First-principles data

Formula & System & Theory & Longitudinal acoustic velocity along c (open circuit) [km s⁻¹] \\
\hline
wurtzite AlN with Zn on 16.7% of the cation sites and Ta on 8.33% of the cation sites & stress-free, one quasi-random Al36Zn8Ta4N48 cell & DFT (r2SCAN) & 8.71 \\